Simulation summary

With r²SCAN+rVV10, we obtain for orthorhombic KBa2Ag3Te6 (space group Pmmn) an energy width ΔE of the transparent range above the lowest plasmon resonance of 0.02 eV, a width of the spectral range with hyperbolic behavior of 1.60 eV, a chroma √(a*² + b*²) of 16, a CIELAB lightness of 48, a CIELAB a* of 10 and a colour coordinate b* of -12.

Calculations on In4ON3 (space group P-43m) with r²SCAN+rVV10 yield an energy width ΔE of the transparent range above the lowest plasmon resonance of 1.69 eV, a width of the spectral range with hyperbolic behavior of 0.00 eV, a chroma √(a*² + b*²) of 16, a CIELAB lightness of 35, a CIELAB a* of -4 and a colour coordinate b* of -15.

Calculations on cubic Si7C8P (space group F-43m) with r²SCAN yield an energy width ΔE of the transparent range above the lowest plasmon resonance of 0.16 eV, a width of the spectral range with hyperbolic behavior of 0.00 eV, a chroma √(a*² + b*²) of 28, a CIELAB lightness of 37, a CIELAB a* of 24 and a colour coordinate b* of -14.

With r²SCAN, we obtain for KTe2 (space group Immm) an energy width ΔE of the transparent range above the lowest plasmon resonance of 0.22 eV, a width of the spectral range with hyperbolic behavior of 3.98 eV, a chroma √(a*² + b*²) of 0.0, a CIELAB lightness of 86, a CIELAB a* of 0.00 and a colour coordinate b* of 0.0.

With r²SCAN, we obtain for La2Sc3O7 (space group C2/m) an energy width ΔE of the transparent range above the lowest plasmon resonance of 3.57 eV, a width of the spectral range with hyperbolic behavior of 0.33 eV, a chroma √(a*² + b*²) of 12, a CIELAB lightness of 31, a CIELAB a* of -2 and a colour coordinate b* of -12.

With r²SCAN, we obtain for Sc19Zr8N26 (space group Fm-3m) an energy width ΔE of the transparent range above the lowest plasmon resonance of 0.00 eV, a width of the spectral range with hyperbolic behavior of 0.00 eV, a chroma √(a*² + b*²) of 36, a CIELAB lightness of 44, a CIELAB a* of 35 and a colour coordinate b* of 1.

With r²SCAN, we obtain for Ge2AsO6 (space group P42/mnm) an energy width ΔE of the transparent range above the lowest plasmon resonance of 1.22 eV, a width of the spectral range with hyperbolic behavior of 0.56 eV, a chroma √(a*² + b*²) of 17, a CIELAB lightness of 39, a CIELAB a* of 1 and a colour coordinate b* of -17.

Calculations on tetragonal (NH4)4NbW3O12 (space group I-4m2) with r²SCAN yield an energy width ΔE of the transparent range above the lowest plasmon resonance of 1.58 eV, a width of the spectral range with hyperbolic behavior of 0.00 eV, a chroma √(a*² + b*²) of 71, a CIELAB lightness of 43, a CIELAB a* of 66 and a colour coordinate b* of 26.